Computed values

formula; case; theory; remark; Vineyard attempt frequency (along [001]) [THz]; magnitude of the saddle's imaginary frequency (along [001]) [THz]
adatom of silicon on the Si-terminated (130) facet of ZrSi2 (C49); most stable bulk-truncated termination; DFT-r2SCAN; "not checked against measurements; a lower path may exist; this ideal face wouldn't be stable in equilibrium"; 29; 1.2